Simulation summary

## diamond cubic Si, Se–Sb complex (Se_Si–Sb_Si), net spin 0 μB at charge +1 and 1 μB at charge 0
HSE06 hybrid DFT results
remark: it has rearranged away from the named sites; from an extrapolated curve; such barriers missed their lab check, and real ones can be far lower
height of the crossing point above the initial-state minimum in the configuration coordinate diagram, electron capture at q = +1: 0.03 eV

## ZnGaInO4 (P2/m), H–vacancy complex (H_i–v_Zn), with its cations ordered, net spin 1 μB at charge 0 and 0 μB at charge -1
r2SCAN meta-GGA results
remark: one charge is never the lowest (negative U); such barriers missed their lab check, and real ones can be far lower
height of the crossing point above the initial-state minimum in the configuration coordinate diagram, electron capture at q = 0: 0.70 eV

## amorphous In-Ga-Zn oxide (In:Ga:Zn = 2:2:1), In atom (bonded to 6 O; 3.80 Å from the defect) at interstitial H (charge -1; as H on metal; nearest metals In at 1.9 Å, In at 2.0 Å, In at 2.8 Å, In at 3.1 Å and In at 3.4 Å)
r2SCAN meta-GGA results
remark: not checked against measurements; a learned potential made the glass; usually not the lowest form at this charge; without the cell's charged background, about 0.2 eV higher per unit of positive charge; with the core hole its sign may differ
In 1s binding energy shift in the initial-state approximation, relative to the In mean in the pristine film: -0.53 eV
initial-state In 1s core-level binding energy shift relative to the same atom in the defect-free structure: 0.14 eV

## reaction MoOCl4* + SiH3* → MoOCl3* + SiH3Cl* on Mo/Si-terminated tetragonal MoSi2(110)
r²SCAN+rVV10//rev-vdW-DF2 results
remark: this method puts whole depositions too far uphill
reaction energy E_rxn, non-interacting separate adsorbates: -0.69 eV

## gas-phase ion-pair formation e⁻ + SnMe(OH) → Sn(OH)⁺ + CH3⁻ + e⁻
B2GP-PLYP-D3(BJ)//ωB97X-D3(BJ) results
remark: not checked against measurements
minimum energy thermochemically required for the reaction at 0 K: 9.13 eV

## conversion of CH* + O* to OH* + C* on the Mo(321) slab
r²SCAN+rVV10//rev-vdW-DF2 results
remark: the same calculation in rev-vdW-DF2 missed its lab check
barrier height from the separately adsorbed reactants: 1.31 eV

## Cl-covered Ge(001)-2×1, reaction SiH4(g) + Cl* → SiH3* + HCl(g) (exchange with a surface group; the two bonds swap partners) at a surface Ge atom, 2.56 nm² cell
transition-state theory on rev-vdW-DF2//r²SCAN+rVV10 results
remark: not checked against measurements
log10 of the gas-surface reaction rate in s⁻¹ per free site at a reactant gas pressure of 1 Torr and 300 °C: -8.3
log10 of the gas-surface reaction rate in s⁻¹ per free site at a reactant gas pressure of 1 Torr and 400 °C: -6.5
log10 of the gas-surface reaction rate in s⁻¹ per free site at a reactant gas pressure of 1 Torr and 500 °C: -5.3

## gas-phase negative ion formation via e⁻ + TaOCl → TaCl⁻ + O
PBE0-D3(BJ)//ωB97X-D3(BJ) results
remark: not checked against measurements; a ground state's spin is unsure; lacks the spin-orbit correction
minimum energy thermochemically required for the reaction at 0 K: 6.96 eV

## the gas-phase dissociative electron attachment e⁻ + Zr(MeCp)(OMe) → Zr(MeCp)⁻ + OCH3
B2GP-PLYP-D3(BJ)//ωB97X-D3(BJ) results
remark: not checked against measurements
minimum energy thermochemically required for the reaction at 0 K: 4.73 eV

## gas-phase abstraction Ru(CH2CHCHCH2)(PhEt) + H → Ru(cyclo[C(CH2CH2)CHCHCHCHCH])(CH2CHCHCH2) + H2, PhEt: ethylbenzene
transition-state theory with Eckart tunneling on ωB97M-V//ωB97X-D3(BJ) results
remark: not checked against measurements
base-10 logarithm of the high-pressure-limit probability of reaction per collision at 100 °C: -7.9
base-10 logarithm of the high-pressure-limit probability of reaction per collision at 200 °C: -6.8
base-10 logarithm of the high-pressure-limit probability of reaction per collision at 300 °C: -6.1
base-10 logarithm of the high-pressure-limit probability of reaction per collision at 400 °C: -5.5

## α-cristobalite SiO2(101) surface with a single-silanol density of 4.9 nm⁻², reaction O-AlMe(OiPr)* + NH3 → O-Al(NH2)(OiPr)* + CH4 (co-reactant's ligand exchange; following O-H* + AlMe2(OiPr) → O-AlMe(OiPr)* + CH4; the grafted Al is bonded to one O and one OH of the surface), 1.63 nm² cell
r²SCAN+rVV10 results
new Al-N bond length in the product: 1.83 Å

## amorphous 2:1:2 indium-gallium-zinc oxide, In atom (bonded to 6 O; 2.65 Å from the defect) at an O vacancy holding one H (charge +1; as H on metal; the missing O was bonded to 1 In and 2 Ga; nearest metals Ga at 2.1 Å, Ga at 2.4 Å, In at 2.7 Å, Zn at 3.2 Å and Zn at 3.2 Å)
LAK on r²SCAN geometries results
remark: such values missed their lab check, which had only other elements; a learned potential made the glass
¹¹⁵In C_Q: -262 MHz